First-principles data

Formula, Symmetry, Case, Theory, Remark, Work function [eV]
Au3In2Bi2, C2/m, "(110) surface, 12.2 Å film", mBEEF, "doubtful: the cells may differ in a second way, such as a distortion that only some of them made, so their differences needn't come from the stated change", 4.2